Computed values

PBEsol ΔSCF on HSE06 geometries gives a Ge atom (bonded to 2 Si at 2.42 Å and 1 Ge at 2.52 Å; 2.1 Å from the defect's centre; 0.8 Å into the Si0.5Ge0.5 from the interface) at a Ge vacancy (charge -1; spin moment 1 μB; 2.1 Å into the Si0.5Ge0.5 from the interface) in a stack of pseudomorphic Si0.5Ge0.5 on Si(001) (remark: atoms' shifts narrowly missed their lab check; one small model of the interface) an initial-state component of the Ge 2p binding-energy shift, referenced to the average peak position inside the pristine Si0.5Ge0.5 of -0.54 eV and a final-state shift ΔE_fin(Ge 2p) relative to the defect-free Si0.5Ge0.5 interior mean of -0.20 eV.